First-principles data

compound; space group; case; functional; strain energy [meV/atom]; mean in-plane stress σ_∥ (positive = tensile) [GPa]
Al5AsSb4; R3m; under biaxial strain of -2.4% in the (0001) plane; PET-MAD-S 1.6 (machine-learned potential); 12.45; -3.020
AlBiO3; C2/m; under biaxial strain of +2% in the (001) plane, other dimensions fixed; r²SCAN+D4; 8.103; 5.108